Task: estimate the PBEsol result for W3V2TiN6 in No. 44 (remark: doubtful: it includes the strain energy of another functional's geometry).
Answer: energy of mixing from VWN2 and TiWN2 in the Imm2 structure -1.344 meV/atom